Simulation summary

Crystal, Space group, System, Functional, Remark, Result
zircon (ZrSiO4), -, "H_i-Al_Si pair, charge -1, spin 1/2, about C1 symmetry, nucleus: O with 1 Si at 1.61 Å and 2 Zr at 2.21 to 2.22 Å, 2.22 Å from the atom with the most spin", DFT-HSE06, this charge is never the stable one, ¹⁷O A_iso 6.21 MHz; electron–nuclear dipolar coupling constant T for ¹⁷O (A∥ = A_iso + 2T) -1.48 MHz; site spin magnetisation (Voronoi-cell integration) 0.034 electrons; integrated s spin density inside the atomic PAW sphere -0.001 electrons
amorphous ternary oxide containing indium and zinc in a mole ratio of 1 to 2, -, "O atom (bonded to 2 In and 1 Zn; to 2 In and 2 Zn without the defect; 2.44 Å from the defect) at an O vacancy (charge +2; the missing O was bonded to 2 In and 2 Zn; nearest metals Zn at 1.9 Å, In at 1.9 Å, Zn at 2.0 Å, In at 2.5 Å and Zn at 3.0 Å)", DFT-r2SCAN, such values missed their lab check; a learned potential made the glass, ¹⁷O NMR quadrupolar coupling parameter C_Q 4.02 MHz; asymmetry ηQ of the quadrupole coupling tensor 0.35
TiB2, P6/mmm, "Cd migration by the vacancy mechanism, on Ti's site, paired with a vacancy of Ti", PBEsol on r²SCAN geometries, the same calculation in r2SCAN missed its lab check; may not be converged with the cell's size, Q at fixed vacancy concentration 5.46 eV
reaction Ir(cod)(Cp)* → Ir(Cp)* + cod* on Ir(111) precovered with 5.6 NH per nm², -, "1.61 nm² cell, cod: 1,5-cyclooctadiene", harmonic transition-state theory on optB88-vdW//rev-vdW-DF2, "the same calculation in rev-vdW-DF2 missed its lab check on clean surfaces' barriers; the layer has a lower arrangement that the search missed; the search may have missed a lower arrangement of the layer; DFT didn't follow the whole path; may be too fast, as any rise to the separated fragments isn't counted", "decadic logarithm of the forward rate coefficient in s⁻¹ at 200 °C -8.5; decadic logarithm of the forward rate coefficient in s⁻¹ at 300 °C -4.6; decadic logarithm of the forward rate coefficient in s⁻¹ at 400 °C -1.8; log10(sr) at 300 °C, with sr the reactive sticking coefficient without blocking by the layer -12.1"
CN on the Al/Co-terminated (110) surface of CoAl at an initial I coverage of 3.3 atoms nm⁻², -, surface cell area 0.91 nm², RPBE//rev-vdW-DF2, the same calculation in rev-vdW-DF2 missed its lab check on clean surfaces, "formation energy E_f with respect to gaseous CH4, NH3 and H2 2.09 eV; ΔΔE_ads vs. clean surface (positive = weaker binding) -0.13 eV"
amorphous ternary oxide containing gallium and zinc in a mole ratio of 1 to 2, -, "Zn atom (with a share of the trapped electrons; neighbours O at 1.97, 2.09 and 2.10 Å; nearest metal Zn at 2.43 Å; 1.48 Å from the defect) at an O vacancy with one H 2.6 Å away (charge -1; as H on metal; the missing O was bonded to 4 Zn; the metals nearest to the vacant site are Zn at 1.5 Å, Zn at 1.6 Å, Zn at 1.8 Å, Zn at 2.1 Å and Zn at 3.5 Å)", DFT-r2SCAN, "a learned potential made the glass; metals trap two of the electrons, and in HSE06 such forms are almost never as stable as charge +1", additional s electron count in the atom's sphere compared with its defect-free value 0.07
the aqueous equilibrium [Pt(H2O)4]²⁺ + Br⁻ ⇌ [PtBr(H2O)3]⁺ + H2O, -, -, ωB97M-V/SMD//B3LYP-D4 with 12 explicit outer waters, this method missed its lab check; the method's mean absolute error on like measurements is 2.5 log units, log10 of the association constant at 25 °C 4.1; ΔrG⦵(25 °C) -23.5 kJ/mol
rutile SnO2, "P42/mnm, #136", "Ir_Sn, charge +1, spin 1, about D2h symmetry, nucleus: Sn with 6 O at 2.06 to 2.12 Å, 3.73 Å from the atom with the most spin, mean of 4 alike", DD-PBE0 on HSE06 geometries, -, site spin magnetisation (Voronoi-cell integration) -0.001 electrons
diamond cubic Si, Fd-3m, "Au on Si's site next to In on Si's site, charge 0, spin 1, about C3v symmetry, nucleus: In with 3 Si at 2.54 Å and 1 Au at 2.75 Å, part of the defect, 2.75 Å from the atom with the most spin", r²SCAN on HSE06 geometries, the ground state is unsure; the isotropic part lacks core polarization; in a test radical the isotropic part was over 25% off the all-electron value, ¹¹⁵In isotropic hyperfine constant -56.3 MHz; ¹¹⁵In dipolar hyperfine coupling T (A∥ = A_iso + 2T) -4.30 MHz
the reaction H2* → 2 H* on Ni-terminated δ-Ni2Si(100) (axes b < a < c) precovered with 2.9 PF3 per nm², -, 1.05 nm² cell, optB88-vdW//rev-vdW-DF2, the same calculation in rev-vdW-DF2 missed its lab check on clean surfaces' barriers, "ETS − EIS, with the adsorbed reactant as initial state 0.45 eV; activation energy of the reverse reaction from the separately adsorbed products 0.45 eV; saddle-point energy with respect to the gaseous reactant -0.11 eV; TS energy shift, covered minus clean surface, gas-referenced -0.07 eV"
SiH2Cl2 adsorbed on O-precovered (17.0 nm⁻²) Si-terminated Mo3Si(110), -, surface cell area 1.35 nm², rev-vdW-DF2, the surface itself rearranges; the layer rearranges into a lower form than its reference; it may split as it lands; the search may have missed a lower arrangement of the layer; may include a further rebuilding of the surface, length of the longest Cl-Si bond within the adsorbed species 2.11 Å; adsorbate Si–H bond length 1.48 Å
clean (10-10) surface of wurtzite ZnO, -, "Mo atom (bonded to 2 O and 2 Cl, and to O of the surface) of intact adsorbed MoO2Cl2, surface coverage 0.75 nm⁻²", r²SCAN on r²SCAN+rVV10 geometries, "partly dissociated, with a bond stretched by over 18%; at best metastable, as a reacted form is lower; less sure, as electrons probably drifted into a level that the hole pulls down", "final-state Bader charge of Mo, including the core-hole charge 2.21 e; Bader electrons gained by the adsorbate upon core-hole creation (overestimates the charge transfer) 0.58"
amorphous InGaZnO4 with 6.9 OH per nm², -, "gain peak (mostly the antisymmetric deformation of CH3 bonded to C) in the infrared difference spectrum (after less before, reacting groups only, field normal to the surface, 20 cm-1 line width) of the step O-H* + Si(OEt)4 → O-Si(OEt)3* + EtOH, 1.2 nm² cell", r²SCAN+rVV10, "not checked against measurements; one small patch, and a learned potential made the glass; the product may have lower forms", "IR band strength gained per cell, quoted for a single line with the same peak height 5.1 km/mol"
pristine Cu2O(111), -, "Cl atom (in ClH2Si; bonded to Si, and to Cu of the surface) of reacted SiH2Cl2 (split into ClH2Si (on Cu and O) and Cl (on Cu)), surface coverage 0.81 nm⁻²", r²SCAN ΔSCF on r²SCAN+rVV10 geometries, "its lab check passed, but had no case like this; another termination may be more stable; the surface is metastable, as it has a lower form; includes a rearrangement of the slab; other products may be lower", "Cl 2p3/2 core ionization energy (relative to the vacuum level of the surface with no adsorbate, calibrated using one experimental peak) 205.35 eV"
Mg3CdTe4, "P-43m, #215", "Ru_Cd, alloy with ordered site occupancies", r²SCAN+rVV10, -, QTAIM charge of the Ru atom with the defect in the +2 charge state 0.17 e; QTAIM charge of the Ru atom with the defect in the +1 charge state 0.22 e; QTAIM charge of the Ru atom with the defect in the 0 charge state 0.41 e; QTAIM charge of the Ru atom with the defect in the -1 charge state 0.16 e
1L-WSe2, -, "one impact of a neutral 15 eV Ar atom, normal incidence, aimed 0.1 Å from the highest atom (Se), path passing 0.10 Å from Se at the top and 1.81 Å from W 1.7 Å below the top, slab at 0 K, depth below the host's highest atom (negative above)", r²SCAN molecular dynamics, "one trajectory, not a mean", nearest-neighbor distance dNN of the projectile at 68.4 fs 3.57 Å; nearest-neighbor distance dNN of the projectile at 86.9 fs 3.92 Å; nearest-neighbor distance dNN of the projectile at 105.4 fs 4.14 Å
amorphous La2Si2O7, -, "one H2 molecule, at one cell's bottleneck, in a ring of 2 La, 3 Si and 5 O atoms, centred 1.76 Å from the nearest atom of the undisturbed glass, closest contact H to O 1.96 Å", r²SCAN on r²SCAN+rVV10 geometries, "not checked against measurements; a learned potential made the glass; a structure isn't fully relaxed; the top is approximate, as no saddle converged", "bottleneck energy of the easiest permeation path through the glass, relative to the permeant in vacuum 1.08 eV; energy barrier for diffusion along the easiest path through the glass (highest point minus lowest-energy site) 0.88 eV"
baddeleyite-type HfO2, -, "Y_Hf-Y_Hf pair, charge -1, spin 1/2, about C1 symmetry, nucleus: O with 2 Hf at 1.99 to 2.12 Å and 1 Y at 2.17 Å, 2.9 Å from the atom with the most spin", PBEsol on HSE06 geometries, "a lower, rearranged state exists", ¹⁷O A_iso -4.77 MHz; electron–nuclear dipolar coupling constant T for ¹⁷O (A∥ = A_iso + 2T) -8.13 MHz; ¹⁷O quadrupole coupling constant -1.27 MHz; site spin magnetisation (Voronoi-cell integration) 0.052 electrons
IrSi, "Pnma, #62", "S_i, most stable interstitial site, S with 1 Si + 3 Ir neighbours, Si host atoms relaxed away from ideal sites, relative to gas-phase S2", r²SCAN+rVV10 on rescaled r²SCAN geometries, not checked against measurements, dissolution energy neglecting zero-point vibrations 2.18 eV; dissolution energy with r2SCAN zero-point correction 2.24 eV
HfZrO4, Pc, "Y on Zr's site next to interstitial H, net spin 0 μB at charge 0 and 1 μB at charge -1", HISS, one charge is never the lowest (negative U); the host also self-traps holes; such values missed their lab check, "vertical optical emission energy, defect to valence band, charge -1 before capture 4.96 eV"
gaseous AlMe(SH), -, name: methyl(sulfanyl)aluminium, binary-encounter-Bethe (BEB) theory on G0W0 levels//ωB97X-D3(BJ), this method missed its lab check, maximum total electron-impact ionization cross section 11.3 Å²
"amorphous mixed oxide of indium, gallium and zinc in the atomic proportions 2:1:2", -, "In atom (bonded to 5 O and 1 H; to 6 O without the defect; 1.97 Å from the defect) at an O vacancy holding one H (charge +1; as H on metal; the missing O was bonded to 2 In and 1 Zn; nearest metals In at 2.0 Å, Zn at 2.1 Å, In at 2.1 Å, Zn at 2.9 Å and Ga at 3.6 Å)", LAK on r²SCAN geometries, "such values missed their lab check, which had only other elements; a learned potential made the glass", QCC C_Q for In-115 -40 MHz
Si/Ti-terminated Ti5Si3(0001) with one Ti atom 1.1 Å below the surface replaced by In, -, -, BEEF-vdW on rescaled rev-vdW-DF2 geometries, the same calculation in rev-vdW-DF2 missed its lab check on pure metals, "reaction energy of In-for-Ti substitution by InH3 gas, with 3/2 H2(g) and solid Ti as by-products 0.23 eV; ΔE_seg (this site minus the equivalent site at 3.8 Å depth) -0.48 eV"
Si0.5Ge0.5(100)(2×1) surface with one hydrogen atom bonded to each end of every dimer, -, "C atom (in CH3O; bonded to 3 H and O) of reacted HCHO (turned into CH3O (with H from the slab, on Si)), surface coverage 0.82 nm⁻²", r²SCAN on r²SCAN+rVV10 geometries, one random arrangement of the alloy; other products may be lower, "ground-state QTAIM charge of C 0.51 e; final-state Bader charge of C, including the core-hole charge -0.60 e; Bader electrons gained by the adsorbate upon core-hole creation (overestimates the charge transfer) 0.18"
polar orthorhombic Hf0.5Zr0.5O2 (space group 29) with a cation-site Ce fraction of 12.5%, -, "film constrained in plane to the (111) net of the polar phase, biaxially strained by -2%, own lowest-energy orientation, alloy modeled by one Hf14Zr14Ce4O64 SQS", r²SCAN+rVV10, not checked against measurements, ΔE vs. polar Pca21 film -0.3 meV per formula unit
NbN, "P-6m2, #187", "Cr_Nb, chemical potentials bounded by the elemental phases or spontaneous vacancy formation, competing compounds not considered", DFT-r2SCAN, not checked against measurements, "solution energy of Cr under Nb-rich conditions, relative to bulk Cr 2.24 eV; solution energy of Cr under N-rich conditions, relative to bulk Cr -0.42 eV"
cubic diamond (C), -, "Sc_C, charge 0, spin 1/2, about Cs symmetry, nucleus: C with 3 C at 1.46 to 1.51 Å and 1 Sc at 1.86 Å, with the most spin, mean of 2 alike", r²SCAN on HSE06 geometries, -, site spin magnetisation (Voronoi-cell integration) 0.297 electrons
product complex of the gas-phase abstraction Ni(tmeda)Cl2 + NH2 → Ni(CH3N(CH3)CH2CHN(CH3)CH3)Cl2 + NH3, -, doublet; tmeda: tetramethylethylenediamine, r²SCAN-D4//ωB97X-D3(BJ), not checked against measurements; spin-contaminated, 298 K enthalpy referenced to the isolated reactants -152.8 kJ/mol
glassy Ga2O3, -, "O atom (bonded to 3 Ga; 3.30 Å from the defect) at an O vacancy with one H 2.9 Å away (charge -1; as H on metal; the missing O was bonded to 3 Ga; the metals nearest to the vacant site are Ga at 1.3 Å, Ga at 1.6 Å, Ga at 2.6 Å, Ga at 3.5 Å and Ga at 3.5 Å)", LAK on r²SCAN geometries, such values missed their lab check; a learned potential made the glass; metals trap two of the electrons, ¹⁷O NMR quadrupolar coupling parameter C_Q 5.38 MHz
amorphous ternary oxide containing indium and gallium in a mole ratio of 2 to 1, -, "O atom (neighbours Ga at 1.88 Å (which has 4 O), In at 2.10 Å (5 O), In at 2.12 Å (5 O); 3.07 Å from the defect) at an O vacancy holding one H (charge -1; as H on metal; the missing O was bonded to 2 In and 1 Ga; nearest metals Ga at 1.9 Å, In at 2.2 Å, In at 2.3 Å, In at 3.0 Å and In at 3.6 Å)", DFT-r2SCAN, "such values missed their lab check; a learned potential made the glass; it may ionize in a larger cell; metals trap two of the electrons, and in HSE06 such forms are almost never as stable as charge +1; includes a lasting rearrangement of the glass", ¹⁷O NMR quadrupolar coupling parameter C_Q 4.40 MHz; asymmetry ηQ of the quadrupole coupling tensor 0.13
Te-site-doped ZnTe (F-43m) with 2.8×10²⁰ I atoms per cm³ (1.56% of that sublattice), -, "periodically repeated neutral impurity, at the pure host's r2SCAN+rVV10 lattice constants, SOC not included", LAK on r²SCAN geometries, not checked against measurements, L-valley offset from the conduction band edge in the undoped material 0.255 eV; shift of the L-point conduction band valley relative to EC after doping 0.010 eV
the reaction Ru(cod)(CO)3* → Ru(CO)3* + cod* on Ru(0001) precovered with 7.5 NH per nm², -, "1.59 nm² cell, cod: 1,5-cyclooctadiene", harmonic transition-state theory on r²SCAN+rVV10//rev-vdW-DF2, "the same calculation in rev-vdW-DF2 missed its lab check on clean surfaces' barriers; it may split as it lands; the layer has a lower arrangement that the search missed; only an estimate, as no saddle converged; may be too fast, as any rise to the separated fragments isn't counted", decadic logarithm of the forward rate coefficient in s⁻¹ at 200 °C -10.4; decadic logarithm of the forward rate coefficient in s⁻¹ at 300 °C -5.7; decadic logarithm of the forward rate coefficient in s⁻¹ at 400 °C -2.5